Q: What does r2SCAN meta-GGA give for grain boundary diffusion of Pb along the Σ5 (310)[001] symmetric tilt grain boundary in fcc Rh (remark: this method missed its lab check)?
A: The diffusion barrier of the Pb_RhV_Rh pair along [001] is 1.57 eV, the diffusion barrier of the Pb_RhV_Rh pair along [1-30] is 1.77 eV and the Em of the Pb interstitial/interstitialcy along [001] is 1.47 eV.

Task: estimate the r2SCAN meta-GGA result for interstitial H in amorphous In-Al-Zn-O with an In:Al:Zn atomic ratio of 3:1:2 (simulation cell of 154 atoms, sample ID 6, Fermi level at the conduction band bottom, energies vs. ½H2) (remark: a learned potential made the glass; not checked against measurements).
Answer: defect formation energy at the lowest-energy site, q = +1 -1.04 eV and defect formation energy at the lowest-energy site (q = -1, only the hydride counted for q = -1) 0.89 eV

Task: estimate the r2SCAN + transition-state theory result for interstitial H in amorphous In-Si-Zn-O with an In:Si:Zn atomic ratio of 3:1:2 (mean value over samples) (remark: a learned potential made the glass; the activation energy is too high, to judge by measurements on In-Ga-Zn oxides).
Answer: log10 of the defect diffusion coefficient in cm²/s at 100 °C, with the Fermi level at the CBM and trapping at charge -1 -17.4, log10 of the defect diffusion coefficient in cm²/s at 200 °C, with the Fermi level at the CBM and trapping at charge -1 -14.1, log10 of the defect diffusion coefficient in cm²/s at 300 °C, with the Fermi level at the CBM and trapping at charge -1 -11.9 and log10 of the defect diffusion coefficient in cm²/s at 400 °C, with the Fermi level at the CBM and trapping at charge -1 -10.4

Q: What does ωB97X-D3(BJ) give for gaseous Ti(MeCp)H3 (name: trihydrido(methylcyclopentadienyl)titanium)?
A: The Hirshfeld partial charge on titanium is 0.36 e, the Hirshfeld charge of the methylcyclopentadienyl group is 0.12 e and the Hirshfeld atomic charge of each terminal H bound to the Ti centre is -0.16 e.

Q: What does HSE06 on r2SCAN geometries give for an O atom (bonded to 1 In and 3 Zn; 3.23 Å from the defect) at an O vacancy with one H 2.3 Å away (charge -1; as H on metal; the missing O was bonded to 1 In and 3 Zn; the metals nearest to the vacant site are In at 1.9 Å, Zn at 2.0 Å, Zn at 2.2 Å, Zn at 2.2 Å and In at 3.0 Å) in amorphous ternary oxide containing indium and zinc in a mole ratio of 1 to 1 (remark: such values missed their lab check; a learned potential made the glass; it may ionize in a larger cell; metals trap two of the electrons, and in HSE06 such forms are almost never as stable as charge +1)?
A: The ¹⁷O quadrupolar coupling constant C_Q is 2.54 MHz.

Q: What does G0W0@ωB97X-D3(BJ)//ωB97X-D3(BJ) give for gaseous Zr(NEtMe)2 (name: bis(ethylmethylamido)zirconium) (remark: not checked against measurements; a ground state's spin is unsure; spin-contaminated)?
A: The electron binding energy of occupied level 1, numbered downward from the highest with degenerate levels taken together is 5.5 eV, the electron binding energy of occupied level 2, numbered downward from the highest with degenerate levels taken together is 8.1 eV, the electron binding energy of occupied level 3, numbered downward from the highest with degenerate levels taken together is 8.6 eV, the electron binding energy of occupied level 4, numbered downward from the highest with degenerate levels taken together is 10.7 eV, the electron binding energy of occupied level 5, numbered downward from the highest with degenerate levels taken together is 11.0 eV and the electron binding energy of occupied level 6, numbered downward from the highest with degenerate levels taken together is 12.6 eV.

Q: What does DFT (PBEsol) give for migration of the Be_B–V_B pair in cubic boron nitride (path: the lowest for long-range travel, charge -4) (remark: the pair may not be bound; not checked against measurements)?
A: The lowest principal value of the elastic dipole difference, saddle point minus orientation-averaged ground state (positive = expansive) is -6.2 eV, the middle principal value of the elastic dipole difference between the transition state and the orientational average of the ground state, positive for expansion is -1.9 eV and the ΔP_max, largest principal elastic dipole of the transition state after subtracting the orientation-averaged ground-state dipole (positive for dilatation of the crystal) is 13.2 eV.

Task: estimate the rev-vdW-DF2 result for the reaction chd* → cyclo[CH2CHCHCHCHCH]* + H* on Ru(0001) precovered with 1.9 (Cp) per nm² (1.59 nm² cell, chd: 1,3-cyclohexadiene) (remark: this method missed its lab check on clean surfaces' barriers; any barrier to entering the layer is left out).
Answer: saddle-point energy with respect to the gaseous reactant -1.95 eV

Q: What does r2SCAN+rVV10 give for the reaction Si-O + CH3OH → Si-OCH3 + H-O of one molecule with one Si-O bond in organosilicate glass (SiCOH) with one methyl group to three Si (modelled as Si30C10O55H30) (at one 1.63 Å bond picked for a low product, with the attacked Si bonded to 3 O and 1 C, and the leaving O to 2 Si at an angle of 151° to the bond) (remark: this method missed its lab check on reaction energies; the glass is a bond-switching model)?
A: The energy change on reaction, starting from the free gas and the gas-free glass (negative when favoured) is -0.80 eV.

Task: estimate the r2SCAN on HSE06 geometries result for the N-N pair (N_O–N_O) in hexagonal lanthanum oxide (P-3m1) (charge +2, spin 1, on the O site with 6 La at a mean 2.73 Å and the O site with 4 La at a mean 2.39 Å, about Cs symmetry).
Answer: total lanthanum spin population 0.26 electrons, total nitrogen spin population 1.61 electrons and total oxygen spin population 0.14 electrons

Q: What does optB88-vdW//rev-vdW-DF2 give for Co(CH3N(CH2)CH2CH2N(CH3)CH3)Cl2* → CoCl2* + CH3N(CH2)CH2CH2N(CH3)CH3* on CoSi2(110) (mixed Co/Si termination) (remark: this method puts whole depositions too far uphill)?
A: The energy change of the surface reaction, each species adsorbed on its own is 0.01 eV.

Task: estimate the r2SCAN meta-GGA result for Nb on Si's site at the C core of the 90° Shockley partial in SiC (F-43m) (Burgers vector 1/6⟨112⟩, line along ⟨110⟩, glide plane (111), core structure: glide set, with the double-period reconstruction, one defect per 12.3 Å of line) (remark: this method missed its lab check in Si).
Answer: dislocation binding energy of the defect with charge +1, positive if attractive 0.98 eV